Calculated properties

Compound  Case  Method  Remark  Result
gas-phase reaction AlCp3 + H2O → AlCp2(OH) + CpH  -  CCSD(T)//PBE0-D3(BJ)  not checked against measurements; the reactants first form a complex; the barrier from the reactants' complex may be much higher  single-step enthalpy of the transition state relative to separated reactants at 298 K -31.0 kJ mol⁻¹
gas-phase reaction Co(EtCp)2 → Co + [CH3][CH2][C]1[CH][CH][CH][CH]1[CH]1[CH][CH][CH][C]1[CH2][CH3]  -  ωB97M(2)//PBE0-D3(BJ)  the same calculation in ωB97M-V missed its lab check on main-group barriers; the saddle lies below the separated products; a ground state's spin is unsure; a bond opens before this saddle, over an unknown barrier; the products need a change of spin  enthalpy of activation at 298 K for a single step 318.2 kJ mol⁻¹
gas-phase reaction BH2(OH) → BH + H2O  -  PBE0-D3(BJ)  not checked against measurements; the saddle lies below the separated products  ΔH‡ (298 K), one step 468.6 kJ mol⁻¹; ΔS^‡ for one step at 298 K, 1 bar 12 J/(mol K)
the gas-phase reaction Mg(vinyl)2 → MgH(vinyl) + C2H2  -  CCSD(T)//PBE0-D3(BJ)  not checked against measurements  ΔH‡ (298 K), one step 191.6 kJ mol⁻¹
gas-phase reaction CoCp(CO) + Si(OH)(OSiH3)3 → CoH(OSi(OSiH3)3)Cp(CO)  second reactant: a molecular model of a lone silanol; surface modeled: silica  PW6B95-D3(BJ)//ωB97X-D3(BJ)  not checked against measurements  H(TS) − H(separated reactants) at 298 K on the triplet (S = 1) surface 107.7 kJ mol⁻¹
gas-phase reaction Hf(NMe2)4 + H2S → Hf(NMe2)3(SH) + HNMe2  -  r2SCAN-D4//PBE0-D3(BJ)  not checked against measurements; the reactants first form a complex; the barrier from the reactants' complex may be much higher  single-step enthalpy of the transition state relative to separated reactants at 298 K -14.3 kJ mol⁻¹
gas-phase reaction SbF3 + H2O → SbF2(OH) + HF  -  PBE0-D3(BJ)  not checked against measurements; the saddle lies below the separated products; the barrier from the reactants' complex may be much higher  single-step enthalpy of the transition state relative to separated reactants at 298 K 21.3 kJ mol⁻¹; single-step activation entropy from isolated reactants at T = 298 K, p = 1 bar -144 J/(mol K)
gas-phase reaction SiH3(NMe2) + H2O → SiH2(NMe2)(OH) + H2  -  CCSD(T)//PBE0-D3(BJ)  not checked against measurements; the barrier from the reactants' complex may be much higher  single-step enthalpy of the transition state relative to separated reactants at 298 K 133.9 kJ mol⁻¹
gas-phase reaction Hf(N(CH3)2)3Cp → HfH(N(CH3)2)2Cp + CH3NCH2  -  ωB97M-V//PBE0-D3(BJ)  this method missed its lab check on main-group barriers  enthalpy of activation at 298 K for a single step 184.9 kJ mol⁻¹
the gas-phase reaction Si(CH3)3(N(CH3)2) + Si(OOH)(OSiH3)3 → Si(CH3)3(OOSi(OSiH3)3) + HN(CH3)2  second reactant: a molecular model of a hydroperoxide; surface modeled: silica  PBE0-D3(BJ)//ωB97X-D3(BJ)  not checked against measurements; part of the path wasn't followed, so the barrier may be higher  298 K activation enthalpy for the singlet channel measured from the separated-reactant asymptote 0.2 kJ mol⁻¹
gas-phase reaction MoO2Br2 + cyclo[NHSiH2NHSiH2] → MoO(cyclo[NSiH2NHSiH2])(OH)Br2  second reactant: a molecular model of a silazane ring of two Si; surface modeled: silicon nitride  ωB97M-V//ωB97X-D3(BJ)  not checked against measurements; a structure keeps a stray imaginary mode  298 K activation enthalpy for the singlet channel measured from the separated-reactant asymptote 99.6 kJ mol⁻¹
gas-phase reaction NbI5 + H2O → NbI4(OH) + HI  -  ωB97M-V//PBE0-D3(BJ)  not checked against measurements; the barrier from the reactants' complex may be much higher  single-step enthalpy of the transition state relative to separated reactants at 298 K 24.0 kJ mol⁻¹; single-step activation free energy from separated reactants at 298 K and 1 bar 67 kJ mol⁻¹; single-step activation free energy from separated reactants at 500 K and 1 bar 98 kJ mol⁻¹; single-step activation free energy from separated reactants at 700 K and 1 bar 128 kJ mol⁻¹
gas-phase ligand exchange between MoO2Cl2 and SiH2Cl2 to form MoH(O)2Cl and SiHCl3  -  ωB97M-V//ωB97X-D3(BJ)  not checked against measurements  298 K activation enthalpy for the singlet channel measured from the separated-reactant asymptote 102.5 kJ mol⁻¹
gas-phase abstraction Ru(EtCp)(dmpd) + H → Ru(cyclo[C(CH2CH2)CHCHCHCH])(dmpd) + H2  dmpd: 2,4-dimethylpentadienyl  ωB97M-V//ωB97X-D3(BJ)  this method missed its lab check on activation energies; the saddle lies below the separated products  Δ‡H at 298 K (doublet PES, referenced to separated reactants) 37.2 kJ mol⁻¹
gas-phase reaction SiH2(NEt2)2 + HF → SiH2F(NEt2) + HNEt2  -  CCSD(T)//PBE0-D3(BJ)  not checked against measurements; the barrier from the reactants' complex may be much higher  single-step enthalpy of the transition state relative to separated reactants at 298 K 13.3 kJ mol⁻¹
gas-phase reaction InMe2(vinyl) → InHMe2 + C2H2  -  PBE0-D3(BJ)  not checked against measurements  ΔH‡ (298 K), one step 215.6 kJ mol⁻¹; ΔS^‡ for one step at 298 K, 1 bar -12 J/(mol K)